2×1-reconstructed (100) face of silicon with each row consisting of identically oriented NH2–Si–Si–H dimers, band of the bend of SiH bonded to three Si (8 modes per cell), 1.2 nm² cell by r2SCAN+rVV10 (remark: not checked against measurements; this method's intensities are noisy on Si and Ge, and weak ones by twofold or more) => infrared intensity per cell for polarization perpendicular to the surface 1.7 km/mol
a-SiO2 with 4.1 surface OH sites per nm², band of the Si-O stretch of OH bonded to Si (mixed with the motion of the slab's own bonds; the lower in wavenumber of 2 such; one mode per cell) at the reacting site before the step O-H* + SiPh(OMe)3 → O-SiPh(OMe)2* + MeOH, 1.5 nm² cell by PBEsol (remark: not checked against measurements; one small patch, and a learned potential made the glass; less sure, as it couples to atoms that were held) => infrared intensity per cell for polarization perpendicular to the surface 6.9 km/mol